DFT results

HSE06 on r²SCAN geometries predicts that a Ga atom (neighbours O at 1.82, 1.86, 1.86 and 1.96 Å; nearest metal In at 3.01 Å; 2.01 Å from the defect) at an O vacancy (charge +1; the missing O was bonded to 1 In, 1 Ga and 2 Zn; nearest metals In at 1.7 Å, Ga at 2.0 Å, Zn at 2.3 Å, Zn at 2.6 Å and Ga at 3.5 Å) in InGaZnO4 (amorphous, quench rate = 3 K/ps) (remark: a learned potential made the glass; this form is never the stable one in HSE06) has a net s spin on the atom (in its PAW sphere) of -0.002 electrons, a net p spin on the atom (in its PAW sphere) of 0.000 electrons and a net d spin on the atom (in its PAW sphere) of 0.004 electrons.

transition-state theory on ωB97M-V//r²SCAN+rVV10 predicts that the reaction O-H* + Hf(MeCp)2Me(OMe) → O-Hf(MeCp)Me(OMe)* + MeCpH (first ligand exchange) on low-cristobalite SiO2(101) with 4.9 single silanol groups per square nanometre (1.63 nm² supercell) (remark: r2SCAN+rVV10 missed its lab check on barriers) has a log10 of the rate constant of crossing the barrier in s⁻¹ (from the adsorbed state, 100 °C) of -4.2, a log10 of the rate constant of crossing the barrier in s⁻¹ (from the adsorbed state, 200 °C) of -0.6, a log10 of the rate constant of crossing the barrier in s⁻¹ (from the adsorbed state, 300 °C) of 1.7 and a log10 of the rate constant of crossing the barrier in s⁻¹ (from the adsorbed state, 400 °C) of 3.3.

optB88-vdW//r²SCAN+rVV10 gives MoCl5 adsorbed on clean cobalt (0001) surface (surface cell area 0.84 nm²) (remark: not checked against measurements; the adsorbed molecule has a nearly broken bond) a molecular adsorption energy (negative if bound) of -3.90 eV.

r²SCAN+rVV10//rev-vdW-DF2 predicts that one molybdenum atom adsorbed on the (110) surface of molybdenum already carrying 7.1 carbon atoms per square nanometer (supercell area of 1.12 nm²) (remark: the same calculation in rev-vdW-DF2 missed its lab check on clean surfaces; the surface itself rearranges; the layer rearranges into a lower form than its reference; the layer has a lower arrangement that the search missed; the search may have missed a lower arrangement of the layer; may include a further rebuilding of the surface) has a formation energy (against Mo(s)) of -0.33 eV and a change in adsorption energy from the clean surface (positive if weaker) of -1.51 eV.

optB88-vdW//rev-vdW-DF2 gives the CHCHCCHCHO adsorbate on Ru(0001) (remark: the same calculation in rev-vdW-DF2 missed its lab check) a formation energy (against CH4(g), H2O(g) and H2(g)) of 4.33 eV.

HSE gives a Co atom occupying a Hf lattice site in monoclinic HfO2 (charge -1, spin 2, about C1 symmetry, nucleus: O with 1 Co at 2.02 Å and 2 Hf at 2.02 to 2.03 Å, 2.02 Å from the atom with the most spin) a principal ¹⁷O hyperfine value (smallest in size) of -7.57 MHz, a principal ¹⁷O hyperfine value (middle in size) of -10.1 MHz, a principal ¹⁷O hyperfine value (largest in size) of -26.7 MHz and a core-polarization part of the isotropic ¹⁷O hyperfine coupling of 5.20 MHz.

ωB97M-V//ωB97X-D3(BJ) predicts that gaseous SiH3SiH2SiH2 (remark: not checked against measurements) has an adiabatic electron affinity of 2.07 eV.